Computed values

cation-ordered rocksalt lithium orthoniobate; DFT-HSE06; theoretical minimum direct band gap 5.51 eV
Nb3W (Cmmm); DFT-r2SCAN; density 11.02 g/cc; energy relative to the most stable decomposition products 23 meV/atom; cohesive energy per atom 6.82 eV/atom; density of states at the Fermi level 1.07 per eV per atom
rhombohedral Ga₂HgSe₂Si₆ (R3̄m, #166), carriers: electrons; DFT-HSE06; effective mass m* of electrons along the axis of smallest mass from the HSE06 hybrid functional 0.22 m_e; maximum eigenvalue of the electron effective mass tensor at the HSE06 level 15.41 m_e; assured electron density-of-states effective mass (HSE06) 2.38 m_e; HSE06 Fermi surface complexity factor for electrons 19.5; assured HSE06 conduction-band complexity factor 19.5; HSE06 minimum direct CB1–CB2 splitting near the CBM 0.05 eV
rhombohedral O₄PbSr₃ (R3m, #160); DFT-r2SCAN; net spin moment 0.00 μ_B/atom
Mo10Si5P (I422); DFT-r2SCAN; net spin moment 0.00 μ_B/atom
orthorhombic lithium lutetium fluoride (Pbcn, #60); DFT-r2SCAN; density 4.14 g/cc; cohesive energy per atom 5.44 eV/atom; vs experiment: LiLuF4 (I41/a): density = 6.15 g/cm³
orthorhombic AuBa₂P (Cmcm, #63); AMSET without the carriers' screening of phonons (r2SCAN's bands fitted to HSE06's, with spin-orbit coupling); μ_h (AMSET, 600 K) 52 cm² V⁻¹ s⁻¹; AMSET-calculated p-type power factor maximized over carrier concentration at 600 K 21.0 μW/(cm K²); AMSET-predicted Seebeck coefficient α at n_h = 10¹⁹ cm⁻³ and T = 600 K 342 uV/K; dimensionless figure of merit at 600 K, optimized over hole concentration, for an assumed phonon thermal conductivity 0.74; hole drift mobility along the second-best axis at T = 600 K from AMSET 42 cm² V⁻¹ s⁻¹; polar optical phonon scattering rate of holes in the pure crystal at 600 K 97.9 per ps
tetragonal BiLa₃O₄TeTh (P4mm, #99), temperature: 300; Boltzmann equation in r2SCAN; orientation-averaged phonon thermal conductivity at 300 K from r²SCAN Boltzmann transport calculations 5.80 W m⁻¹ K⁻¹; minimum over directions of the r2SCAN lattice thermal conductivity (LTC) at 300 K 2.43 W m⁻¹ K⁻¹; r2SCAN anisotropy ratio (max/min) of the lattice thermal conductivity κ_L at 300 K 3.1; mean relative phonon linewidth at 300 K (r2SCAN) 1.6 %; wave-like tunneling fraction of the lattice thermal conductivity at 300 K from the Boltzmann transport equation with r2SCAN 3.00 %
As2Te2Se (R-3m), carriers: electrons; PBEsol, with HSE06's band energies; acoustic phonon contribution to electron resistivity (to the nearest 5%) 0.00 %; electron density-of-states effective mass (HSE06) 0.15 m_e
pyrochlore yttrium hafnate; DFT-r2SCAN; theoretical VBM–CBM gap 3.76 eV
orthorhombic AlO₄W (Immm, #71), temperature: 300; DFT-r2SCAN; highest principal lattice thermal conductivity (LTC) at 300 K from an r2SCAN phonon BTE calculation 31.45 W m⁻¹ K⁻¹; mean κ_lat at 300 K with no phonon–isotope scattering (r2SCAN phonon BTE) 23.67 W m⁻¹ K⁻¹; four-phonon scattering fraction for heat-carrying modes at 300 K from the Boltzmann transport equation with r2SCAN 4.0 %; phonon mean free path at 50% cumulative lattice thermal conductivity at 300 K (BTE, r2SCAN) 52.7 nm; BTE-calculated LTC along the a axis at 300 K using r2SCAN 13.65 W m⁻¹ K⁻¹; κ_L along b at 300 K (r2SCAN, phonon BTE) 25.43 W m⁻¹ K⁻¹
tetragonal Al₃NO₆Sm₂ (P4̄2₁m, #113); DFT-r2SCAN; V/N 12.9 Å^3/atom
Ca3Co2O6 (R-3c); DFT-r2SCAN; V/N 11.1 Å^3/atom
KBaBi2O6 (Fm-3m); r2SCAN, for the best-conducting or the mean polarisation; threshold energy for interband transitions to give ε″ = 1 (most conductive or averaged polarisation) 2.04 eV; lowest plasmon energy for the electric field along the most conductive direction or averaged over directions 1.68 eV
monoclinic Br₂ClSc (C2/m, #12); r2SCAN+rVV10; incompressibility 21 GPa
monoclinic CuNi₄O₅ (C2/m, #12); r2SCAN+U; theoretical VBM–CBM gap 1.45 eV
(1 0 1)-oriented monoclinic C₃Cr₂Nb₂ surface (C2/m, #12); DFT-r2SCAN; vacuum work function 3.81 eV
hexagonal C₄Ti₃W (P6₃/mmc, #194), spin-orbit: if heavy; Ziman's formula (on r2SCAN's electron-phonon coupling, with PBEsol's spin-orbit correction); temperature coefficient of the phonon-limited resistivity at 300 K 0.494 % per K
orthorhombic Cu₂In₃Pt₃ (Cmcm, #63); DFT-r2SCAN; transport spin polarization (negative if minority spins dominate) 0.00 %; lowest plasma frequency ω_p along any direction 4.71 eV; maximum plasma frequency over all directions 6.12 eV; ρλ 13.7 10⁻¹⁶ Ω m²; best-axis ρλ product 11.9 10⁻¹⁶ Ω m²; resistivity × electron MFP, worst axis 18.4 10⁻¹⁶ Ω m²
rhombohedral Cs₂HfNi₃Te₆ (R3̄m, #166); DFT-HSE06; theoretical VBM–CBM gap 0.91 eV
trigonal F₆GaNOZn (P3, #143); HSE06+D3; V/N 13.7 Å^3/atom
tetragonal Be₃Se₄Zn (I4̄2m, #121); DFT-r2SCAN; density 4.59 g/cc; energy relative to the most stable decomposition products 15 meV/atom; cohesive energy per atom 3.77 eV/atom
triclinic Cu₃GeNa₆O₁₂Ti₂ (P1̄, #2); r2SCAN+U, with HSE06's ε∞; total (electronic + ionic) dielectric constant 18.8
monoclinic Ag₂GeTe₄Zn (Pc, #7); HSE06+D3; theoretical VBM–CBM gap 1.18 eV